gas-phase reaction TiH4 + NH3 → TiH3(NH2) + H2 | transition-state theory on ωB97M(2)//PBE0-D3(BJ) (remark: not checked against measurements; the reactants first form a complex; the barrier from the reactants' complex may be much higher; at the collision or kT/h limit) | log10 of the rate per molecule in s⁻¹ under 100 Pa of the co-reactant (200 °C) 7.0 | log10 of the rate per molecule in s⁻¹ under 100 Pa of the co-reactant (300 °C) 7.0
gas-phase reaction SiBr4 + H2S → SiBr3(SH) + HBr | transition-state theory on CCSD(T)//PBE0-D3(BJ) (remark: not checked against measurements; the barrier from the reactants' complex may be much higher) | log10 of the rate per molecule in s⁻¹ under 100 Pa of the co-reactant (200 °C) -14.0 | log10 of the rate per molecule in s⁻¹ under 100 Pa of the co-reactant (300 °C) -11.0 | log10 of the rate per molecule in s⁻¹ under 100 Pa of the co-reactant (400 °C) -8.9